{"compound": "NiKBr3", "space_group": "Pnma", "method": "r2SCAN+U+rVV10 shifted to the HSE06 gap", "refractive index at 589 nm (along a)": 1.97, "refractive index at 589 nm (along b)": 2.00, "refractive index at 589 nm (along c)": 1.96}